Computed values

[HSE06 ΔSCF on r²SCAN+rVV10 geometries] fluorinated bixbyite Y2O3(111) with a bridging fluorine density of 3.1 × 10¹⁴ cm⁻², surface Y atom (bonded to 5 O and F; 1.2 Å below the surface's top heavy atom; one of 7 alike) (remark: its lab check passed, but had no case like this; its calibration, in a metal, may not carry over; less sure for a transition metal in a compound): Y 3d5/2 binding energy (referenced to the vacuum level, calibrated to one measured line) = 161.50 eV